When NaTl3Cl6 (P21/c) is calculated with r2SCAN+rVV10, the computed direct gap E_g^dir is 2.16 eV and the computed energy gap including spin-orbit interaction is 2.10 eV. We ran HSE06 on LaPoCl (P4/nmm) and found that its computed direct gap E_g^dir is 0.93 eV, its computed energy gap including spin-orbit interaction is 0.12 eV and its computed min. direct gap (incl. SOC) is 0.12 eV.